Calculated properties

LaY2ScO6 (Cm) / r2SCAN+D3(BJ) / volume 13.6 A^3/atom